## wz-AlN with a cation-site Sc concentration of 25%, film orientation (0001), -3% biaxial strain, single quasi-random Al36Sc12N48 supercell, mono-domain
DFT (PBEsol) results
remark: not checked against measurements
e33: 1.43 C/m2
e31: -0.80 C/m2
e15: -0.51 C/m2
effective piezoelectric stress coefficient e31,f of a clamped film: -1.43 C/m2